DFT results

HSE06+D3(BJ) gives C₆H₆FNO (P2₁) a calculated bandgap energy of 4.99 eV.
HSE06 hybrid DFT predicts that La3In2Ge4 (C2/m) has a calculated bandgap energy of 0.00 eV.
DFT-LDA gives Sr₂PtAuGa₁₂ (I4/mmm) ((100) plane strained biaxially by +3%, remaining dimensions unchanged) a calculated bandgap energy of 0.00 eV.
HSE06 hybrid DFT gives CoPt2AgAl4 (Pmmm) (remark: doubtful: it relaxed to a cell whose proportions differ from the given one's by over 8%) a calculated bandgap energy of 0.00 eV.
HSE06 hybrid DFT gives YRu12B6 (R-3m) a calculated bandgap energy of 0.00 eV.
DFT (PBEsol) predicts that FeZn5 (Cmmm) (on the lattice of FeNi5) has a calculated bandgap energy of 0.00 eV.
HSE06 hybrid DFT predicts that VHf2SeS5 (Cm) (remark: doubtful) has a calculated bandgap energy of 0.67 eV.
QSGW predicts that SrPbTe2 (P4/mmm) (on the lattice of CaPbTe2) has a calculated bandgap energy of 1.66 eV.
HSE06 hybrid DFT gives BaMgIn₃ (I-4m2) (uniaxial strain ε = -1.5% along [100]) a calculated bandgap energy of 0.00 eV.
HISS predicts that Zr₈OsRu (P-1) (uniaxial strain ε = -0.8% along [001]) has a calculated bandgap energy of 0.00 eV.
HSE06+D3(BJ) predicts that C14H8Te2 (P21/c) has a calculated bandgap energy of 2.52 eV.
HSE06 hybrid DFT predicts that Mo₃C₂ (P4/mbm) has a calculated bandgap energy of 0.00 eV. Measurements on Mo3C2 (complex hexagonal, P63/mmc) find a band gap of 0 eV (a metal, no gap).
B3LYP predicts that Cs₂MgSi (Cmcm) has a calculated bandgap energy of 1.13 eV.
MS-PBEl predicts that Pt7Ni2 (P-31m) (spins ferromagnetic) has a calculated bandgap energy of 0.00 eV.
HSE06 hybrid DFT gives Ag4SO5 (I4/m) a calculated bandgap energy of 0.00 eV.
HISS predicts that Pd₂AsTe₃ (P-3m1) has a calculated bandgap energy of 0.00 eV.